First-principles data

r²SCAN+rVV10 run on silanol-terminated SiO2(101) in the α-cristobalite structure, α_OH = 4.9 OH/nm² (single silanols only), reaction O-H* + Cu(hfac)2 → O-Cu(hfac)* + Hhfac (first ligand exchange), 1.63 nm² cell finished: new Cu-O bond length in the product = 1.78 Å